Simulation summary

| crystal | case | functional | remark | IP_vert [eV] | first adiabatic ionization energy [eV] | adiabatic electron affinity (AEA) [eV] |
|---|---|---|---|---|---|---|
| gaseous InH2I | name: dihydridoiodoindium | CCSD(T)//ωB97X-D3(BJ) | not checked against measurements | 9.39 | 8.97 | 1.21 |